{"compound": "Mo in place of one Ta atom 3.3 Å below the N-terminated ε-TaN(10-11) surface", "method": "rev-vdW-DF2", "height h of Mo above the top atoms of the bare surface [Å]": -3.32, "Mo displacement from the ideal lattice site [Å]": 0.02, "distance from the molybdenum atom to its nearest nitrogen neighbor [Å]": 2.02, "distance from the molybdenum atom to its nearest tantalum neighbor [Å]": 2.83, "QTAIM charge of Mo [e]": 0.78, "maximum host-atom displacement [Å]": 0.03}